Computed values

HSE06 on r²SCAN geometries run on amorphous form of InGaZnO4, In atom (with a share of the trapped electrons; neighbours O at 2.12, 2.18, 2.26 and 2.31 Å; nearest metal In at 2.84 Å; 2.08 Å from the defect) at an O vacancy (charge 0; the missing O was bonded to 2 In, 1 Ga and 1 Zn; nearest metals In at 2.0 Å, In at 2.1 Å, Ga at 2.4 Å, Zn at 2.4 Å and In at 3.2 Å) (remark: such values missed their lab check, which had only other elements; a learned potential made the glass) finished: C_Q (e²qQ/h) of ¹¹⁵In = -318 MHz, η (EFG) = 0.81